Simulation summary

r2SCAN gives an O atom (bonded to 1 In and 3 Zn at 1.98 to 2.14 Å) in amorphous InGaZnO4 of low density (4.75 g/cm³) (defect-free, quenched sample 8) (remark: such values missed their lab check; a learned potential made the glass) a ¹⁷O quadrupolar coupling constant C_Q of 3.29 MHz and an EFG tensor asymmetry of 0.22.